DFT results

When the (111) surface of Sc6In2O in Fm-3m (20.5 Å film) is calculated with r²SCAN+D3(BJ), the work function is 3.90 eV.

When a (100)-oriented Ca<sub>5</sub>LaN<sub>4</sub> surface in C2/m (7.6 Å film) is calculated with r2SCAN meta-GGA, the work function is 3.17 eV.